Q: What does HSE06 hybrid DFT give for the Al 2p3/2 core level of AlAu5Mg (P4/mmm)?
A: The XPS binding energy referenced to E_F is 73.12 eV.

Q: What does r2SCAN meta-GGA give for SrS2 (I4/mcm)?
A: The mean polar LO phonon energy is 28 meV.